Relaxed structures from a DFT study of interstitial C near the interface of SiO2 on the polar faces of 4H-SiC (model 3)

They can include metastable forms and reference structures, such as a clean host or a free molecule. Learned potentials proposed many of the starting structures, and made any amorphous part.

A periodic cell (C92H8O62Si119, charge -1, net moment 1 μB), relaxed in r2SCAN:
281
Lattice="11.0972 0 0 -0.4268 11.089 0 -0.2774 0.1456 26.3739" pbc="T T T"
C 4.112 4.515 0.637
C 3.305 7.5 0.582
C 5.492 9.697 0.647
C 5.051 1.548 0.732
C 7.123 3.761 0.666
C 0.035 0.076 0.76
C 1.975 2.206 0.787
C 10.155 3.021 0.757
C 1.167 5.24 0.767
C 9.305 5.972 0.797
C 6.328 6.735 0.779
C 0.371 8.182 0.828
C 2.416 10.434 0.835
C 8.574 8.923 0.853
C 8.072 0.855 0.976
Si 3.732 2.767 1.264
Si 8.851 4.242 1.308
Si 5.854 5.003 1.304
Si 2.875 5.768 1.28
Si 5.033 7.988 1.283
Si 7.219 10.184 1.258
Si 4.205 10.9 1.282
Si 9.804 1.294 1.378
Si 6.748 2.057 1.38
Si 0.742 3.519 1.36
Si -0.096 6.471 1.38
Si 8.044 7.2 1.392
Si 2.061 8.673 1.373
Si 10.252 9.452 1.427
Si 1.632 0.556 1.63
C 3.733 2.773 3.193
C 8.86 4.238 3.221
C 5.868 4.985 3.205
C 2.893 5.746 3.195
C 5.025 7.953 3.2
C 7.183 10.12 3.248
C 4.182 10.897 3.207
C 9.765 1.292 3.28
C 6.73 2.04 3.261
C 0.759 3.51 3.256
C -0.09 6.466 3.268
C 8.027 7.202 3.27
C 2.06 8.679 3.271
C 10.198 9.436 3.31
C 1.63 0.553 3.425
Si 6.333 0.278 3.838
Si 5.444 3.265 3.849
Si 2.469 4.015 3.842
Si 4.597 6.231 3.832
Si 3.362 1.053 3.896
Si 0.335 1.803 3.945
Si 8.451 2.516 3.864
Si 10.57 4.743 3.87
Si 7.585 5.472 3.853
Si 1.62 6.958 3.878
Si 9.735 7.704 3.893
Si 6.737 8.433 3.865
Si 3.763 9.178 3.864
Si 8.876 10.645 3.882
Si 0.784 9.895 3.957
C 5.445 3.264 5.75
C 4.594 6.221 5.74
C 6.313 0.292 5.752
C 3.34 1.05 5.789
C 0.339 1.794 5.821
C 8.446 2.517 5.765
C 2.469 4.008 5.752
C 10.576 4.743 5.772
C 7.584 5.471 5.756
C 1.618 6.957 5.778
C 9.727 7.698 5.79
C 6.727 8.418 5.77
C 3.751 9.176 5.77
C 0.773 9.907 5.836
C 8.877 10.648 5.787
Si 1.625 0.557 6.422
Si 9.723 1.284 6.397
Si 6.729 2.021 6.359
Si 3.747 2.779 6.384
Si 0.766 3.521 6.403
Si 8.869 4.244 6.376
Si 5.87 4.988 6.365
Si 2.895 5.728 6.384
Si -0.09 6.469 6.4
Si 8.013 7.198 6.382
Si 5.022 7.937 6.384
Si 2.051 8.674 6.419
Si 10.151 9.419 6.423
Si 7.164 10.145 6.379
Si 4.185 10.896 6.39
C 6.723 2.019 8.249
C 1.61 0.556 8.319
C 9.72 1.282 8.279
C 3.735 2.775 8.27
C 0.765 3.518 8.296
C 8.875 4.25 8.262
C 5.865 4.989 8.256
C 2.886 5.727 8.283
C -0.087 6.476 8.297
C 8.018 7.201 8.271
C 5.011 7.933 8.278
C 2.039 8.676 8.314
C 10.15 9.421 8.319
C 7.16 10.14 8.275
C 4.166 10.893 8.279
Si 7.157 3.754 8.85
Si 10.991 0.058 8.944
Si 8.01 0.782 8.874
Si 5.006 1.537 8.883
Si 2.042 2.285 8.935
Si 10.149 3.005 8.892
Si 4.154 4.492 8.902
Si 1.183 5.242 8.928
Si 9.303 5.98 8.898
Si 6.311 6.714 8.884
Si 3.309 7.44 8.936
Si 8.447 8.915 8.93
Si 5.447 9.658 8.894
Si 2.46 10.402 8.928
Si 0.332 8.197 8.958
C 7.999 0.771 10.749
C 7.158 3.756 10.717
C 4.99 1.536 10.771
C 2.04 2.291 10.846
C 10.145 2.994 10.774
C 4.142 4.492 10.8
C 1.172 5.244 10.832
C 9.316 5.983 10.787
C 6.315 6.716 10.765
C 3.294 7.435 10.85
C 8.453 8.904 10.846
C 5.437 9.65 10.781
C 2.446 10.406 10.823
C 10.978 0.066 10.858
C 0.333 8.21 10.883
Si 6.718 2.022 11.296
Si 8.876 4.247 11.328
Si 5.871 4.987 11.323
Si 9.662 1.294 11.439
Si 0.735 3.519 11.43
Si 5.019 7.921 11.403
Si 7.151 10.136 11.391
Si 4.161 10.89 11.395
Si 1.6 0.561 11.452
Si 3.756 2.781 11.481
Si 2.867 5.705 11.49
Si -0.09 6.48 11.482
Si 8.02 7.16 11.451
Si 2.044 8.698 11.507
Si 10.144 9.438 11.527
C 6.707 1.999 13.108
C 5.848 4.99 13.141
C 8.898 4.258 13.153
C 1.595 0.595 13.337
C 0.701 3.526 13.312
C 5.019 7.886 13.279
C 7.131 10.11 13.262
C 4.17 10.883 13.273
C 9.605 1.304 13.366
C -0.071 6.492 13.407
C 8.02 7.114 13.381
C 2.07 8.728 13.446
C 3.784 2.787 13.466
C 2.856 5.684 13.453
C 10.144 9.465 13.492
Si 6.302 0.325 13.752
Si 3.35 1.028 13.927
Si 0.229 1.802 13.858
Si 8.275 2.656 13.876
Si 5.639 3.303 13.907
Si 10.504 4.765 13.909
Si 7.528 5.269 13.899
Si 4.623 6.145 13.874
Si 6.731 8.356 13.854
Si 9.706 7.689 14.035
Si 3.843 9.165 13.976
Si 8.765 10.666 14.002
Si 2.381 3.923 14.058
Si 1.641 7.003 14.057
Si 0.792 10 14.079
C 7.154 3.731 15.126
O 6.366 0.494 15.368
O 0.075 1.884 15.472
O 10.195 4.835 15.543
O 4.831 5.943 15.486
H 9.692 7.661 15.518
O 6.692 8.257 15.481
O 3.406 0.847 15.551
O 4.208 9.141 15.612
O 8.426 10.683 15.633
O 2.04 3.652 15.696
O 1.764 7.209 15.696
O 0.985 10.255 15.727
H 7.162 3.723 16.21
Si 7.058 11.1 16.421
Si 0.999 2.665 16.537
Si 5.535 8.744 16.505
Si 2.373 0.18 16.6
Si 10.498 4.893 17.13
Si 4.69 6.043 17.082
O 7.788 1.291 17.327
O 1.689 1.462 17.349
Si 1.849 6.771 17.253
O 6.291 9.949 17.29
O -0.005 3.442 17.539
O 0.571 5.889 17.52
O 3.158 5.879 17.514
O 5.199 7.527 17.514
O 5.487 4.84 17.782
O 2.688 10.542 17.818
O 9.312 5.488 18.062
O 1.81 7.864 18.443
Si 7.537 1.658 18.856
O 7.032 3.184 19.019
Si 5.697 4.084 19.196
O 10.486 7.665 19.44
Si 2.521 10.555 19.429
O 6.413 0.693 19.529
Si 9.593 6.294 19.474
O 8.975 1.433 19.558
O 4.425 3.173 19.616
Si 0.887 8.235 19.741
O 1.096 9.853 19.829
O 3.757 9.62 19.905
O 8.129 6.708 19.989
O 3 0.96 20.072
O 5.952 5.2 20.323
O 10.369 5.25 20.444
O 5.801 7.84 20.369
Si 6.71 6.562 20.738
Si 3.807 2.192 20.767
Si 4.752 8.918 20.964
Si 6.249 0.581 21.153
Si 9.14 1.488 21.159
O 1.358 7.66 21.192
O 9.676 2.936 21.538
O 5.02 1.523 21.612
O 5.632 10.128 21.581
O 10.191 0.373 21.683
O 7.623 1.21 21.735
O 2.895 3.065 21.78
Si 10.299 4.38 21.805
O 3.838 8.12 22.015
O 2.784 5.706 22.082
O 6.989 6.44 22.321
Si 2.486 7.289 22.306
O 0.648 4.223 22.485
Si 2.255 4.282 22.646
O 9.289 5.107 22.807
Si 9.605 11.057 23.247
O 8.968 9.586 23.308
Si 8.081 5.958 23.405
O 8.965 1 23.838
O 2.088 7.618 23.871
O 0.315 0.144 24.065
O 8.752 7.232 24.092
O 5.692 11.18 24.114
O 2.615 4.24 24.236
O 7.185 2.587 24.402
Si 8.236 8.705 24.447
Si 7.464 1.009 24.493
O 7.396 5.164 24.604
O 6.635 8.777 24.557
O 5.122 3.932 24.673
O 4.114 9.065 24.659
O 4.121 6.363 24.763
Si 3.271 7.741 25.05
Si 3.859 4.8 25.144
Si 5.497 9.84 25.122
Si 6.653 3.868 25.19
Si 0.815 0.454 25.567
O 1.381 2.014 25.737
O 1.726 10.581 25.779
O 8.851 9.099 25.868
H 4.798 1.69 26.007
H 9.91 3.138 26.033
H 0.831 5.373 26.042
C 7.701 0.297 26.056
H 9.046 6.163 26.079
H 6.104 6.879 26.059
H 0.086 8.343 26.106

A periodic cell (C92H8O62Si119), relaxed in r2SCAN:
281
Lattice="11.0972 0 0 -0.4268 11.089 0 -0.2774 0.1456 26.3739" pbc="T T T"
C 7.146 3.812 0.631
C 4.125 4.522 0.604
C 3.275 7.51 0.596
C 5.503 9.71 0.611
C 5.067 1.573 0.721
C 6.329 6.751 0.748
C 0.042 0.073 0.788
C 1.976 2.209 0.779
C 10.145 3.002 0.768
C 1.163 5.235 0.756
C 9.319 5.974 0.794
C 0.37 8.189 0.821
C 8.592 8.928 0.831
C 2.42 10.442 0.832
C 8.075 0.912 0.964
Si 3.732 2.784 1.252
Si 8.866 4.254 1.314
Si 5.857 5.024 1.281
Si 2.873 5.763 1.275
Si 5.025 7.988 1.265
Si 7.252 10.147 1.287
Si 4.206 10.922 1.273
Si 9.843 1.28 1.423
Si 6.743 2.149 1.367
Si 0.743 3.516 1.365
Si -0.089 6.476 1.379
Si 8.054 7.2 1.371
Si 2.051 8.686 1.39
Si 10.263 9.45 1.441
Si 1.646 0.565 1.64
C 6.735 2.061 3.241
C 3.735 2.785 3.179
C 8.866 4.25 3.217
C 5.873 5 3.183
C 2.896 5.751 3.185
C 8.029 7.219 3.249
C 5.024 7.968 3.177
C 7.18 10.148 3.225
C 4.184 10.91 3.192
C 9.768 1.301 3.292
C 0.762 3.517 3.254
C -0.084 6.475 3.263
C 2.057 8.69 3.274
C 10.197 9.442 3.311
C 1.634 0.563 3.43
Si 6.325 0.304 3.834
Si 5.442 3.284 3.843
Si 2.472 4.024 3.844
Si 7.587 5.486 3.846
Si 4.599 6.241 3.822
Si 3.366 1.067 3.896
Si 8.454 2.534 3.87
Si 10.576 4.753 3.874
Si 1.624 6.965 3.88
Si 9.739 7.709 3.894
Si 6.735 8.442 3.852
Si 3.763 9.19 3.861
Si 8.884 10.655 3.892
Si 0.345 1.815 3.956
Si 0.786 9.905 3.966
C 6.318 0.306 5.739
C 5.45 3.276 5.738
C 2.474 4.017 5.747
C 7.588 5.484 5.744
C 4.6 6.233 5.726
C 3.347 1.06 5.783
C 0.343 1.802 5.822
C 8.449 2.528 5.76
C 10.582 4.752 5.768
C 1.623 6.966 5.773
C 9.731 7.706 5.784
C 6.731 8.435 5.751
C 3.756 9.188 5.76
C 0.776 9.916 5.836
C 8.878 10.655 5.782
Si 1.63 0.565 6.427
Si 9.726 1.295 6.4
Si 6.733 2.034 6.36
Si 3.752 2.789 6.385
Si 0.771 3.531 6.407
Si 8.874 4.257 6.376
Si 5.875 5.001 6.361
Si 2.901 5.737 6.383
Si -0.084 6.477 6.401
Si 8.017 7.21 6.378
Si 5.027 7.948 6.379
Si 2.057 8.683 6.42
Si 10.155 9.426 6.427
Si 7.166 10.157 6.38
Si 4.19 10.907 6.389
C 6.728 2.027 8.243
C 5.871 4.997 8.247
C 1.618 0.563 8.316
C 9.726 1.289 8.274
C 3.742 2.783 8.265
C 0.771 3.526 8.292
C 8.88 4.259 8.255
C 2.893 5.735 8.276
C -0.08 6.484 8.291
C 8.023 7.211 8.262
C 5.019 7.942 8.269
C 2.047 8.684 8.309
C 10.155 9.428 8.316
C 7.165 10.149 8.268
C 4.174 10.901 8.273
Si 7.162 3.762 8.848
Si 10.998 0.066 8.944
Si 8.015 0.79 8.874
Si 5.012 1.545 8.884
Si 2.05 2.293 8.935
Si 10.155 3.013 8.89
Si 4.161 4.499 8.902
Si 1.19 5.25 8.927
Si 9.308 5.989 8.895
Si 6.316 6.722 8.881
Si 3.316 7.448 8.934
Si 8.451 8.923 8.93
Si 5.453 9.665 8.894
Si 2.469 10.41 8.93
Si 0.34 8.205 8.957
C 8.006 0.776 10.746
C 7.163 3.762 10.711
C 4.998 1.542 10.768
C 2.05 2.296 10.842
C 10.152 3 10.768
C 4.149 4.497 10.796
C 1.18 5.25 10.826
C 9.322 5.99 10.78
C 6.322 6.722 10.76
C 3.303 7.44 10.844
C 8.46 8.911 10.842
C 5.446 9.656 10.778
C 2.459 10.412 10.822
C -0.11 0.072 10.853
C 0.342 8.216 10.876
Si 6.725 2.029 11.297
Si 8.882 4.253 11.322
Si 5.878 4.993 11.323
Si 9.67 1.299 11.438
Si 0.743 3.523 11.425
Si 8.027 7.166 11.449
Si 5.027 7.927 11.403
Si 7.157 10.143 11.395
Si 4.174 10.897 11.402
Si 1.611 0.566 11.451
Si 3.765 2.786 11.483
Si 2.874 5.71 11.489
Si -0.083 6.486 11.476
Si 2.054 8.704 11.505
Si 10.153 9.442 11.522
C 6.717 2.006 13.107
C 8.904 4.261 13.142
C 5.857 4.996 13.14
C 1.608 0.597 13.332
C 0.711 3.526 13.305
C 5.028 7.892 13.276
C 7.141 10.115 13.267
C 4.19 10.891 13.283
C 9.614 1.306 13.363
C 2.863 5.687 13.448
C -0.063 6.494 13.396
C 8.029 7.118 13.376
C 2.081 8.731 13.441
C 3.793 2.789 13.467
C 10.156 9.465 13.48
Si 6.323 0.337 13.773
Si 3.361 1.03 13.932
Si 0.241 1.802 13.852
Si 8.285 2.661 13.873
Si 5.649 3.309 13.907
Si 10.512 4.764 13.893
Si 7.538 5.274 13.896
Si 4.63 6.151 13.873
Si 6.74 8.359 13.855
Si 1.647 7.005 14.048
Si 9.716 7.691 14.028
Si 3.854 9.171 13.976
Si 8.782 10.663 13.997
Si 2.388 3.924 14.057
Si 0.802 10 14.072
C 7.166 3.738 15.124
O 6.438 0.538 15.39
O 0.093 1.869 15.465
O 10.196 4.817 15.52
O 4.833 5.958 15.486
H 9.704 7.663 15.511
O 6.698 8.252 15.482
O 3.416 0.837 15.555
O 4.222 9.153 15.61
O 8.464 10.654 15.63
O 2.047 3.647 15.693
O 1.757 7.209 15.687
O 0.988 10.251 15.719
H 7.175 3.733 16.209
Si 7.115 11.089 16.438
Si 1.011 2.652 16.534
Si 5.544 8.749 16.505
Si 2.378 0.166 16.599
Si 10.488 4.869 17.105
Si 4.682 6.059 17.08
Si 1.831 6.756 17.239
O 6.309 9.95 17.288
O 7.936 1.22 17.399
O 1.703 1.452 17.35
O -0.009 3.424 17.525
O 0.555 5.87 17.499
O 3.15 5.883 17.506
O 5.194 7.541 17.521
O 5.476 4.859 17.787
O 2.674 10.499 17.814
O 9.282 5.463 18.012
O 1.775 7.84 18.436
Si 7.596 1.67 18.886
O 7.007 3.167 18.95
Si 5.673 4.051 19.167
Si 9.583 6.206 19.45
Si 2.516 10.487 19.423
O 4.419 3.098 19.548
O 10.451 7.596 19.452
O 6.518 0.658 19.567
O 8.986 1.618 19.713
Si 0.849 8.185 19.734
O 1.088 9.799 19.845
O 3.77 9.561 19.896
O 8.127 6.575 20.031
O 2.99 0.896 20.061
O 10.408 5.085 20.31
O 5.913 5.116 20.352
O 5.801 7.748 20.492
Si 3.809 2.136 20.715
Si 6.71 6.448 20.793
Si 4.735 8.863 20.992
Si 6.252 0.536 21.166
O 1.31 7.595 21.182
Si 9.052 1.634 21.316
O 5.007 1.469 21.58
O 5.622 10.084 21.597
O 2.944 3.043 21.733
O 9.44 3.103 21.83
Si 10.359 4.432 21.788
O 10.114 0.54 21.856
O 7.566 1.191 21.868
O 3.768 8.127 22.049
O 2.769 5.693 22.111
Si 2.424 7.269 22.313
O 0.697 4.1 22.429
O 7.039 6.26 22.371
Si 2.3 4.23 22.619
O 9.629 5.536 22.693
O 8.861 9.559 23.282
Si 9.487 11.046 23.347
Si 8.243 5.917 23.385
O 1.947 7.609 23.864
O 8.814 0.878 24.091
O -0.215 11.188 24.136
O 2.721 4.151 24.201
O 5.535 11.099 24.173
O 8.588 7.204 24.258
O 6.862 2.472 24.416
Si 7.244 0.949 24.535
O 7.886 4.793 24.468
Si 8.134 8.709 24.456
O 5.305 4.324 24.59
O 6.528 8.765 24.559
O 3.927 9.074 24.656
O 3.993 6.427 24.75
Si 6.744 3.891 25.143
Si 3.89 4.853 25.109
Si 3.101 7.744 25.059
Si 5.324 9.739 25.091
Si 0.794 0.449 25.591
O 1.36 2.01 25.736
O 8.791 9.196 25.833
O 1.71 10.582 25.784
H 4.807 1.717 25.995
H 9.902 3.112 26.044
H 0.824 5.365 26.032
H 6.093 6.891 26.026
H 9.064 6.151 26.077
H 0.077 8.36 26.099
C 7.633 0.35 26.156

A periodic cell (C92H8O62Si119, charge -2), relaxed in r2SCAN:
281
Lattice="11.0972 0 0 -0.4268 11.089 0 -0.2774 0.1456 26.3739" pbc="T T T"
C 4.104 4.473 0.623
C 3.299 7.463 0.611
C 0.017 0.011 0.708
C 7.905 0.67 0.717
C 4.983 1.487 0.738
C 10.09 2.953 0.727
C 7.108 3.72 0.685
C 1.937 2.156 0.773
C 1.136 5.179 0.76
C 9.283 5.927 0.811
C 6.303 6.676 0.822
C 0.349 8.125 0.826
C 8.525 8.896 0.846
C 5.485 9.579 0.867
C 2.397 10.379 0.859
Si 9.688 1.179 1.214
Si 3.692 2.723 1.248
Si 6.699 1.969 1.307
Si 0.688 3.451 1.336
Si 8.82 4.191 1.321
Si 5.833 4.943 1.323
Si 2.854 5.718 1.262
Si 4.181 10.837 1.33
Si -0.118 6.418 1.38
Si 8.017 7.155 1.391
Si 5.005 7.901 1.375
Si 2.039 8.621 1.383
Si 10.225 9.401 1.397
Si 7.17 10.101 1.416
Si 1.59 0.505 1.611
C 9.686 1.226 3.189
C 6.692 1.983 3.225
C 3.691 2.73 3.19
C 0.713 3.46 3.24
C 8.828 4.194 3.229
C 5.833 4.936 3.225
C 2.858 5.695 3.195
C -0.12 6.42 3.272
C 7.997 7.164 3.279
C 4.986 7.884 3.273
C 2.027 8.631 3.285
C 10.166 9.391 3.299
C 7.159 10.09 3.309
C 4.138 10.855 3.25
C 1.582 0.508 3.413
Si 8.406 2.462 3.834
Si 5.409 3.211 3.838
Si 2.426 3.966 3.834
Si 6.286 0.251 3.862
Si 3.313 1.015 3.899
Si 0.268 1.751 3.895
Si 10.535 4.697 3.868
Si 7.551 5.428 3.858
Si 4.556 6.167 3.863
Si 1.589 6.91 3.882
Si 9.707 7.662 3.893
Si 6.702 8.38 3.895
Si 3.724 9.13 3.892
Si 8.858 10.607 3.887
Si 0.748 9.851 3.952
C 5.41 3.22 5.748
C 6.275 0.257 5.769
C 3.295 1.015 5.794
C 0.287 1.753 5.793
C 8.409 2.475 5.751
C 2.428 3.968 5.751
C 10.541 4.706 5.773
C 7.549 5.434 5.763
C 4.555 6.173 5.766
C 1.584 6.918 5.786
C 9.695 7.662 5.794
C 6.695 8.383 5.791
C 3.713 9.138 5.793
C 0.737 9.869 5.837
C 8.849 10.613 5.792
Si 1.579 0.523 6.415
Si 9.684 1.25 6.397
Si 6.695 1.987 6.364
Si 3.708 2.742 6.384
Si 0.724 3.479 6.394
Si 8.834 4.204 6.373
Si 5.836 4.945 6.373
Si 2.855 5.685 6.394
Si -0.124 6.431 6.404
Si 7.983 7.161 6.392
Si 4.985 7.896 6.397
Si 2.013 8.637 6.428
Si 10.119 9.383 6.428
Si 7.132 10.112 6.389
Si 4.143 10.863 6.399
C 1.571 0.528 8.317
C 9.685 1.253 8.281
C 6.691 1.991 8.255
C 3.7 2.746 8.273
C 0.728 3.484 8.293
C 8.842 4.218 8.263
C 5.833 4.955 8.265
C 2.849 5.695 8.291
C -0.121 6.445 8.302
C 7.986 7.17 8.281
C 4.978 7.902 8.29
C 2.002 8.646 8.323
C 10.116 9.39 8.326
C 7.128 10.111 8.284
C 4.13 10.865 8.287
Si 7.977 0.755 8.882
Si 4.972 1.511 8.889
Si 2.006 2.256 8.937
Si 10.114 2.975 8.897
Si 7.127 3.724 8.859
Si 4.121 4.462 8.908
Si 1.147 5.21 8.933
Si 9.27 5.949 8.906
Si 6.278 6.683 8.892
Si 3.273 7.411 8.944
Si 8.413 8.886 8.941
Si 5.413 9.63 8.902
Si 2.423 10.376 8.933
Si 10.529 11.119 8.949
Si 0.297 8.167 8.967
C 7.13 3.733 10.726
C 7.967 0.748 10.757
C 4.958 1.516 10.775
C 2.007 2.27 10.849
C 10.113 2.971 10.78
C 4.111 4.471 10.803
C 1.139 5.221 10.836
C 9.284 5.96 10.797
C 6.284 6.693 10.772
C 5.405 9.63 10.787
C 2.414 10.387 10.83
C 3.261 7.413 10.855
C 0.299 8.188 10.892
C 8.421 8.882 10.857
C 10.518 11.132 10.864
Si 6.686 2.001 11.305
Si 8.847 4.225 11.343
Si 5.84 4.964 11.33
Si 0.701 3.498 11.439
Si 4.987 7.901 11.41
Si 7.118 10.116 11.404
Si 4.13 10.872 11.405
Si 1.566 0.542 11.461
Si 9.63 1.271 11.451
Si 3.724 2.762 11.486
Si 2.835 5.684 11.496
Si -0.12 6.458 11.494
Si 7.989 7.138 11.463
Si 2.011 8.679 11.515
Si 10.112 9.418 11.54
C 6.677 1.983 13.115
C 5.82 4.973 13.145
C 8.871 4.242 13.168
C 1.561 0.584 13.344
C 0.668 3.514 13.319
C 4.989 7.874 13.28
C 7.1 10.095 13.273
C 4.143 10.873 13.282
C 9.573 1.286 13.377
C -0.096 6.48 13.418
C 7.99 7.098 13.393
C 2.041 8.716 13.449
C 3.752 2.776 13.461
C 2.827 5.669 13.451
C 10.115 9.451 13.505
Si 6.276 0.314 13.779
Si 3.319 1.021 13.928
Si 0.195 1.793 13.873
Si 8.243 2.639 13.889
Si 5.609 3.287 13.914
Si 10.474 4.757 13.934
Si 7.496 5.251 13.914
Si 4.594 6.132 13.876
Si 6.699 8.343 13.867
Si 9.678 7.676 14.046
Si 3.814 9.155 13.982
Si 8.731 10.649 14.024
Si 2.35 3.91 14.063
Si 1.622 6.991 14.067
Si 0.768 9.99 14.095
C 7.122 3.712 15.134
O 6.364 0.505 15.389
O 3.374 0.871 15.547
O 0.029 1.898 15.483
O 4.811 5.946 15.48
H 9.663 7.65 15.529
O 6.656 8.25 15.489
O 10.17 4.858 15.567
O 4.181 9.145 15.609
O 8.393 10.662 15.648
O 2.008 3.647 15.694
O 1.782 7.202 15.697
O 0.977 10.257 15.736
H 7.129 3.693 16.219
Si 5.5 8.748 16.517
Si 7.039 11.103 16.471
Si 2.36 0.196 16.612
Si 0.959 2.675 16.552
Si 4.697 6.034 17.083
Si 10.491 4.938 17.16
O 1.648 1.466 17.349
Si 1.881 6.775 17.265
O 6.25 9.943 17.304
O 7.801 1.248 17.397
O -0.025 3.476 17.55
O 3.166 5.841 17.509
O 0.59 5.912 17.521
O 5.157 7.531 17.512
O 5.561 4.866 17.735
O 2.724 10.593 17.806
O 9.34 5.586 18.097
O 1.877 7.887 18.431
Si 7.671 1.686 18.948
O 7.164 3.236 18.919
Si 5.824 4.096 19.143
O 9.226 1.582 19.445
O 10.563 7.791 19.418
Si 2.625 10.627 19.432
O 4.523 3.223 19.54
Si 9.631 6.447 19.485
Si 0.984 8.303 19.745
O 6.635 0.789 19.762
O 3.849 9.67 19.846
O 1.201 9.913 19.833
O 8.172 6.887 19.979
O 3.098 1.034 20.058
O 6.092 5.218 20.259
O 5.774 7.82 20.358
O 10.398 5.462 20.502
Si 3.928 2.274 20.735
Si 6.758 6.609 20.715
Si 4.873 9.043 20.933
Si 9.408 1.694 21.049
O 1.471 7.705 21.183
O 10.208 3.028 21.418
O 5.833 10.18 21.449
Si 6.499 0.754 21.517
O 5.117 1.68 21.611
O 7.903 1.752 21.599
O 10.267 0.454 21.667
O 2.95 3.208 21.671
Si 10.447 4.544 21.828
O 3.914 8.353 22.045
O 3.041 5.852 22.085
O 7.044 6.43 22.293
Si 2.636 7.419 22.3
O 0.802 4.603 22.513
Si 2.41 4.439 22.583
O 9.307 5.061 22.847
O 6.641 0.572 23.194
Si 9.684 11.152 23.228
O 8.903 9.747 23.308
Si 8.134 6.014 23.402
O 2.223 7.71 23.876
O 9.26 1.18 23.991
O 8.799 7.35 23.988
O 0.013 11.119 24.009
O 2.746 4.291 24.177
Si 7.628 1.192 24.281
Si 8.2 8.796 24.402
O 7.538 2.807 24.465
O 6.597 8.797 24.54
O 5.23 3.962 24.675
O 7.416 5.347 24.676
O 4.215 6.419 24.818
O 4.201 9.204 24.833
Si 3.952 4.834 25.126
Si 3.376 7.824 25.078
Si 6.761 3.964 25.2
Si 5.652 9.887 25.416
Si 0.844 0.387 25.525
C 7.169 0.262 25.7
O 1.375 1.959 25.72
O 1.751 10.528 25.8
O 8.798 9.13 25.865
H 4.742 1.594 26.015
H 9.834 3.141 26.002
H 0.803 5.329 26.034
H 9.02 6.119 26.093
H 6.052 6.855 26.103
H 0.075 8.281 26.103
